Calculated properties

A complex of a sulfur dopant on an oxygen site and a vacancy on the gallium sublattice in monoclinic gallium(III) oxide (on the Ga site with 4 O neighbours at a mean 1.84 Å and the O site with 3 Ga neighbours at a mean 1.87 Å, net spin 1 μB at charge +2 and 0 μB at charge +1, in a metastable form at charge +1) was studied in DD-r2SCAN (remark: it has rearranged away from the named sites; one charge is never the lowest (negative U); the same atoms are lower as another defect; such values missed their lab check), where its vertical emission energy for recombination of a conduction band electron with the defect in charge state +2 equals 0.14 eV and its optical ionization energy (vertical) for electron detrapping from charge +1 equals 3.41 eV. tungsten thermal ALD on W(110), precursor WCl6, second reactant O2, third reactant CH3OH (doses: 10 Pa for 2 s then 100 Pa for 10 s then 100 Pa for 10 s, with 5 s purges) was studied in a mean-field microkinetic model on r2SCAN+rVV10//rev-vdW-DF2 (worse than guessing on published processes) (remark: this model missed its lab check; saturation is unsure, as dense layers rebuild the surface; no growth of W, with solid W17O47 favoured; that may be false, as this functional puts deposition too far uphill), where its net areal density of W atoms added per cycle at 100 °C equals 0.00 atoms/nm², its net areal density of W atoms added per cycle at 200 °C equals 0.00 atoms/nm², its net areal density of W atoms added per cycle at 300 °C equals 0.00 atoms/nm² and its net areal density of W atoms added per cycle at 400 °C equals 0.00 atoms/nm². A surface O atom (bonded to 2 Zr, and to Zr of the adsorbate; 0.4 Å below the adsorbate-free surface's top heavy atom) beside the adsorbed product of the step (O)2Zr(NEtMe)2* + H2O → (O)2Zr(NEtMe)(OH)* + HNEtMe (earlier: Zr(NEtMe)4 binds at O-H and loses NEtMe as HNEtMe, then the grafted group loses NEtMe as HNEtMe to another O-H) on OH-terminated m-ZrO2(-111) (4.5 bridging OH nm⁻²) (coverage 0.75 per nm²) was studied in r2SCAN+rVV10 (remark: the product may have lower forms), where its d_min(O–Zr) equals 2.02 angstrom, its O-Zr bond length (max) equals 2.20 angstrom and its O–Zr bond length to the adsorbate equals 2.04 angstrom. Within harmonic transition-state theory on RPBE//rev-vdW-DF2, the reaction Al(EtCp)(CH3)2* → Al(CH3)2* + (EtCp)* on Al/Ru-terminated RuAl(110) (remark: further bonds break past the saddle) is found to have a log10 k_b (s⁻¹ per site, unit coverages) at 300 °C of 5.7 and a log10 of the reactive sticking coefficient at 300 °C of -1.8. A complex of a manganese dopant on a gallium site and an oxygen dopant on a nitrogen site in GaN (gallium(III) nitride) (charge +1, spin 2, about Cs symmetry, nucleus: Mn with 3 N at 1.93 to 1.94 Å and 1 O at 2.15 Å, part of the defect and with the most spin) was studied in PBEsol on HSE06 geometries, where its site spin magnetisation (Voronoi-cell integration) equals 3.601 electrons. A cobalt dopant on a magnesium site in MgO (magnesia) (charge 0, spin 3/2, about D2h symmetry, nucleus: Mg with 6 O at 2.09 to 2.10 Å, 4.21 Å from the atom with the most spin, mean of 6 alike) was studied in DD-PBE0 on HSE06 geometries, where its ²⁵Mg nuclear quadrupole coupling constant equals -0.31 MHz and its site spin magnetisation (Voronoi-cell integration) equals 0.003 electrons. An O atom (bonded to 1 Ga and 2 Zn; 2.43 Å from the defect) at interstitial H (charge -1; as H on metal; nearest metals Zn at 1.6 Å, Zn at 1.8 Å, Ga at 2.9 Å, Zn at 3.2 Å and Zn at 3.3 Å) in amorphous Ga-Zn oxide (Ga:Zn = 1:1) was studied in r2SCAN meta-GGA (remark: such values missed their lab check; a learned potential made the glass; usually not the lowest form at this charge), where its NQCC C_Q for ¹⁷O equals 4.43 MHz and its η_Q equals 0.65. Within rev-vdW-DF2, the band of the Si-O stretch of OH bonded to Si (mixed with the motion of the slab's own bonds; one mode per cell) at the reacting site before the step O-HfCl3* + MeOH → O-HfCl2(OMe)* + HCl (earlier: HfCl4 binds at O-H and loses Cl as HCl) on α-cristobalite SiO2(101) with 4.9 single silanols per nm² (1.6 nm² cell) (remark: such values missed their lab check in r2SCAN+rVV10) is found to have an ω_harm of 946 1/cm. Within r2SCAN+rVV10, layered hexagonal phase of GaN containing magnesium at 37.5% and tungsten at 12.5% of the cation sites, constrained to stay flat (stress-free, one quasi-random Ga24Mg18W6N48 cell) (remark: an electronic state is unsure) is found to have a mean Bader charge on Ga atoms of 1.67 e, a mean Bader charge on Mg atoms of 1.71 e, a mean Bader charge on W atoms of 2.51 e and a mean Bader charge on N atoms of -1.79 e. Within r2SCAN meta-GGA, an O atom (bonded to 2 In, 1 Ga and 1 Zn; 3.99 Å from the defect) at an O vacancy with one H 3.9 Å away (charge +1; as H on metal; the missing O was bonded to 1 In and 3 Zn; the metals nearest to the vacant site are Zn at 2.0 Å, Zn at 2.1 Å, Zn at 2.4 Å, In at 2.5 Å and In at 3.0 Å) in amorphous multicomponent oxide with In, Ga and Zn cations in a mole ratio of 3:1:1 (remark: such values missed their lab check; a learned potential made the glass) is found to have a NQCC C_Q for ¹⁷O of 2.24 MHz and a η_Q of 0.29. N on O's site next to Ti on Hf's site in HfZrO4 (Pc) (polar orthorhombic phase, Hf and Zr in alternate (001) planes, charge 0, spin 1/2, on the O site with 2 Hf and 1 Zr at a mean 2.11 Å, about C1 symmetry, nucleus: Zr with 6 O at 2.02 to 2.27 Å and 1 N at 2.29 Å, 2.29 Å from the atom with the most spin) was studied in HSE06 hybrid DFT (remark: not checked against measurements; this charge is never the stable one), where its quadrupolar coupling constant of ⁹¹Zr equals -25.8 MHz and its quadrupolar asymmetry parameter η_Q equals 0.76. A complex of a phosphorus dopant on a carbon site and a vacancy on the carbon sublattice in 4H-silicon carbide (on the hexagonal site of C and the hexagonal site of C, net spin 1 μB at charge 0 and 0 μB at charge -1) was studied in r2SCAN meta-GGA (remark: one charge is never the lowest (negative U); such energies were too low in their lab check), where its vertical emission energy for recombination of a conduction band electron with the defect in charge state 0 equals 0.15 eV, its optical ionization energy (vertical) for electron detrapping from charge -1 equals 1.38 eV, its vertical emission energy for radiative hole capture at charge state -1 equals 1.23 eV and its vertical photoionization energy for hole emission from charge state 0 equals 2.46 eV. Within optB86b-vdW on r2SCAN geometries, Cd on Ti's site in RuTi (Pm-3m) (remark: not checked against measurements; may not be converged with the cell's size) is found to have a dissolution energy of Cd with elemental bulk Cd and Ti as reference states of 1.89 eV. the gas-phase protolysis RhClF5 + HCl → RhCl2F4 + HF was studied in ωB97X-D3(BJ), where its newly formed H–F bond distance in product 2 equals 0.93 angstrom and its Mayer bond order between the newly bonded H and F atoms in the second product equals 0.97. An O atom (of a hydroxyl; neighbours Ga at 2.05 Å (which has 6 O), In at 2.26 Å (5 O), In at 2.54 Å (5 O); H at 0.984 Å; 0.98 Å from the defect) at interstitial H (charge +1; as a hydroxyl; nearest metals Ga at 2.4 Å, In at 2.6 Å, Zn at 2.6 Å, Ga at 2.8 Å and In at 3.1 Å) in amorphous multicomponent oxide with In, Ga and Zn cations in a mole ratio of 3:2:1 (1 eV broadening, energy scale calibrated to ZnO's measured peak) was studied in r2SCAN with a full core hole (remark: such values missed their lab check; a learned potential made the glass), where its O K-edge XANES onset energy at σ = 0.25 Mb equals 532.99 eV, its center of mass of the O K-edge XAS spectrum between 528 and 548 eV equals 539.03 eV, its O K-edge NEXAFS peak position (1st of 3) equals 535.9 eV, its absorption peak position E_peak at the O K edge (peak 2 of 3) equals 538.6 eV and its position of the 3rd of 3 oxygen K-edge X-ray absorption peaks equals 540.9 eV. Within harmonic transition-state theory on r2SCAN+rVV10//rev-vdW-DF2, the reaction Al(CH3)* → Al* + CH3* on Al/Ir-terminated IrAl(110) precovered with 9.8 Al per nm² (1.02 nm² cell) (remark: the same calculation in rev-vdW-DF2 missed its lab check on clean surfaces' barriers; an adsorbed state may be short-lived; the search may have missed a lower arrangement of the layer) is found to have a log10 k_fwd (s⁻¹) at 200 °C of 8.9, a log10 k_fwd (s⁻¹) at 300 °C of 9.5 and a log10 k_fwd (s⁻¹) at 400 °C of 10.0. A calcium dopant on a titanium site in rhombohedral BTO was studied in DD-RSH-CAM (remark: a further charge may be stable), where its highest stable charge state equals 0.00 e and its lowest stable net charge equals -2 e. Within r2SCAN meta-GGA, a cadmium dopant on a zirconium site in ZrC (zirconium monocarbide) (Fm-3m, no. 225) (remark: not checked against measurements) is found to have a dissolution energy of Cd with elemental bulk Cd and Zr as reference states of 6.99 eV. Within LAK on r2SCAN geometries, an H atom (neighbours Zn at 1.82 Å (which has 3 O), Zn at 1.87 Å (3 O), In at 1.97 Å (5 O); nearest O at 2.70 and 2.73 Å) at an O vacancy holding two H (charge 0; as two H on metals; the missing O was bonded to 1 In and 3 Zn; nearest metals Zn at 1.8 Å, In at 1.9 Å, Zn at 2.0 Å, Zn at 3.2 Å and Zn at 3.2 Å) in amorphous InGaZnO4 of low density (4.75 g/cm³) (remark: such values missed their lab check, which had only other elements; a learned potential made the glass; includes a lasting rearrangement of the glass) is found to have a quadrupolar coupling C_Q(²H) of -0.042 MHz and a η_Q of 0.81. Within rev-vdW-DF2//r2SCAN+rVV10, the reaction Al* + 3 F* + 3 H2(g) → Al vacancy + AlH3(g) + 3 HF(g) at a top Al atom (originally bonded to 6 F) on alpha-AlF3 (01-12), 6-fold coordinated site (1.92 nm² cell) (remark: r2SCAN+rVV10 missed its lab check on which materials etch) is found to have an overall reaction energy per atom removed of 9.92 eV. The etch step (*Si)2(*SiCl)CCl → the surface without it + CCl2(g) (CCl2 leaving, with its neighbour's Cl; C in place of the reacting Si atom) on (100) silicon with a 2×1 dimer reconstruction and every dimer atom singly Cl-terminated (1.18 nm² cell) was studied in HSE06-D3(BJ)//r2SCAN+rVV10 (remark: r2SCAN+rVV10 missed its lab check on desorption; for the first to leave a perfect terrace; other bonds change too), where its rxn energy (to sep. products) equals 7.45 eV. Within r2SCAN+rVV10, the reaction N-AlMe(NH2)* + NH3 → N-Al(NH2)2* + CH4 (co-reactant's ligand exchange; following N-H* + AlMe3 → N-AlMe2* + CH4 and then N-AlMe2* + NH3 → N-AlMe(NH2)* + CH4; the grafted Al is bonded to one N and two NH2 of the surface) on β-Si3N4(0001) surface with 6.0 NH2/nm² and 6.0 NH/nm² (1.50 nm² cell) is found to have a ZPE correction to the activation energy relative to the adsorbed state of -0.08 eV, a zero-point energy correction to the transition-state energy relative to the separated reactants of -0.02 eV, a ZPE correction to E_ads (before reaction) of 0.06 eV and a ΔZPE (separated reactants → separated products) of 0.01 eV. A calcium dopant on an aluminum site in AlN (aluminum nitride) (charge 0, spin 1/2, about Cs symmetry, nucleus: Al with 4 N at 1.88 to 1.90 Å, 3.28 Å from the atom with the most spin, mean of 2 alike) was studied in r2SCAN on HSE06 geometries (remark: the isotropic part lacks core polarization), where its ²⁷Al isotropic hyperfine coupling constant equals 0.01 MHz and its ²⁷Al anisotropic hyperfine constant b (A∥ = a + 2b) equals 0.47 MHz. Within PBEsol on HSE06 geometries, a complex of an yttrium dopant on an aluminum site and interstitial oxygen in alpha-aluminum oxide (charge -1, spin 1/2, about C1 symmetry, nucleus: Y with 7 O at 2.09 to 2.30 Å, part of the defect, 3.87 Å from the atom with the most spin) (remark: this charge is never the stable one; the isotropic part lacks core polarization) is found to have an isotropic HFCC of ⁸⁹Y of -8.81 MHz and a ⁸⁹Y dipolar hyperfine coupling constant T (A∥ = A_iso + 2T) of -2.35 MHz.